Ru substituting for Al at the Σ3 (112)[1-10] symmetric tilt grain boundary in CsCl-type NiAl, substituting on the most compressed Al site, one solute atom per 0.80 nm²
functional: r²SCAN
remark: not checked against measurements; the solute has traded sites with a host atom; the solute relaxes over 1 Å off that site
segregation energy from substitutional solution in the NiAl bulk (negative when the solute is bound): -1.01 eV